DFT results

Formula; Space group; System; Functional; Remark; Result
tetragonal AgVZr; P4/nmm, tetragonal; (100) face, 10.7 Å film; HSE; -; calculated band gap E_g 0.00 eV
gamma-Mg₂GeO₄; -; substitutional Bi impurity at the Ge site, 1 in 8; DFT-LDA; doubtful: it includes the strain energy of another functional's geometry; substitution energy E_sub 3.50 eV
tetragonal Al₄CuNiPtCo; I4mm, tetragonal; -; r²SCAN; -; "D_calc 7.909 g cm⁻³; mean nearest-neighbour (NN) spacing 2.524 angstrom; cell length a 4.156 angstrom; lattice constant c 23.54 angstrom; mean interatomic distance between cobalt and its 8 nearest neighbouring atoms 2.564 angstrom; mean interatomic distance between platinum and its 8 nearest neighbouring atoms 2.564 angstrom"
monoclinic Ga₃AuHf₃; C2/m, monoclinic; (100) face, 9.6 Å film; SCAN+rVV10; -; work function φ 4.25 eV
Pd2InGa; P4/mmm; -; GGA-PBEsol; -; "DOS near E_F (about ±0.2 eV) 0.383 states/eV per atom; mean carrier speed at the Fermi energy 7.810 10⁵ m/s; G_Hill 36.89 GPa; polycrystalline Young's modulus (Hill) 101.9 GPa; C11 177.8 GPa; C12 131.1 GPa"
rhombohedral Ni₄BaO₈; R-3m, rhombohedral; substitutional Bi impurity at the Ni site (site 1 of 2), 6.25% Bi; HSE; -; "total magnetic moment per cell 9 Bohr magnetons; highest spin moment of any atom 0.883 Bohr magnetons"
monoclinic RhIrP₄; Pc, monoclinic; -; GW (G0W0 from r2SCAN); -; "energy at which optical absorption first reaches 10 per micrometre 2.019 eV; reflectivity at 589 nm 43.43 %; n(589 nm) 4.783; k (589 nm) 0.616; n(193 nm) 2.120; k (193 nm) 2.572"
hexagonal Cu₃Si; P6₃/mmc, hexagonal; (0001) face, 6.1 Å film; r²SCAN; doubtful; work function φ 4.93 eV
K2SnBr4; C2/m; (110) surface, 8.1 Å film; r²SCAN; -; CBM depth below vacuum 2.68 eV
monoclinic Zn₃MgSSe₃; Cm, monoclinic; (010) face, 4.0 Å film; GGA-PBEsol; -; IP 6.16 eV
Au2Sn3; R-3c; (10-11) surface, 11.7 Å film; GGA-PBEsol; -; E_surf 0.52 J m⁻²
monoclinic Ba₄SbBr₅; C2/m, monoclinic; -; HSE; -; "calculated largest spacing between adjacent energy levels near the Fermi level 2.338 eV; calculated occupied-unoccupied gap 2.338 eV"